First-principles data

## bare Cu(111), ordered monolayer of the sulfonic acid C10H5F17O3S (R-SO3H → RSO3* + ½ H2, R = 1H,1H,2H,2H-perfluorodecyl), 3.64 molecules per nm², 2 per cell
rev-vdW-DF2 results
remark: this kind of calculation missed its lab check
film thickness from the topmost atom of the uncoated substrate to the topmost atom of the monolayer, ignoring hydrogen: 15.1 Å